Within ωB97M-V/SMD//B3LYP-D4, rupture of the Si–O bond of Si(OH)F₂-OSiH₃ (a molecular model of SiO₂) by F⁻-assisted water attack in aqueous medium (1 M etchant, 3 more waters treated explicitly, associative channel) (remark: this method missed its lab check) is found to have a gas-phase electronic energy component of the Gibbs free energy of activation at 25 °C of 83.5 kJ/mol, a continuum solvation component of the Gibbs free energy barrier at 25 °C of -18.2 kJ/mol, a ZPE contribution to ΔG‡ at 25 °C of -4.6 kJ/mol, a thermal enthalpy part of the Gibbs energy barrier at 25 °C of -2.2 kJ/mol and an entropy term (-TΔS) of the free energy barrier at 25 °C of 2.6 kJ/mol.
Within ωB97M-V/SMD//B3LYP-D4, the aqueous oxidation of the Si-H bond of Si(OSiH3)(SiH3)(OH)-H (a cluster model of silicon with oxygen) by H2O2 (3 additional explicit water molecules, 1 M etchant, stepwise oxidation) (remark: this method missed its lab check) is found to have a gas-phase electronic energy component of the Gibbs free energy of activation at 25 °C of 4.7 kJ/mol, a continuum solvation component of the Gibbs free energy barrier at 25 °C of 54.0 kJ/mol, a ZPE contribution to ΔG‡ at 25 °C of 1.2 kJ/mol, a thermal enthalpy part of the Gibbs energy barrier at 25 °C of -5.1 kJ/mol and an entropy term (-TΔS) of the free energy barrier at 25 °C of 64.1 kJ/mol.
the aqueous cleavage of the Si-H bond of Si(SiH3)3-H (a cluster model of silicon) by HF with acetic acid (3 further explicit waters, etchant at 1 mol/L, its parts already together, direct path with no adduct) was studied in ωB97M-V/SMD//B3LYP-D4 (remark: this method missed its lab check), where its gas-phase electronic energy component of the Gibbs free energy of activation at 25 °C equals 62.6 kJ/mol, its continuum solvation component of the Gibbs free energy barrier at 25 °C equals -20.0 kJ/mol, its ZPE contribution to ΔG‡ at 25 °C equals -7.1 kJ/mol, its thermal enthalpy part of the Gibbs energy barrier at 25 °C equals 1.6 kJ/mol and its entropy term (-TΔS) of the free energy barrier at 25 °C equals 52.2 kJ/mol.
Within ωB97M-V/SMD//B3LYP-D4, the oxidation of the Si-Si linkage in SiH₂(SiH₃)-SiH₃ (a molecular model of silicon) in aqueous media with HOCl as the oxidant (etchant conc. 1 M, single-step oxidation, 3 added explicit H₂O) (remark: this method missed its lab check) is found to have a gas-phase electronic energy component of the Gibbs free energy of activation at 25 °C of 115.1 kJ/mol, a continuum solvation component of the Gibbs free energy barrier at 25 °C of -58.4 kJ/mol, a ZPE contribution to ΔG‡ at 25 °C of 4.1 kJ/mol, a thermal enthalpy part of the Gibbs energy barrier at 25 °C of -2.1 kJ/mol and an entropy term (-TΔS) of the free energy barrier at 25 °C of 55.0 kJ/mol.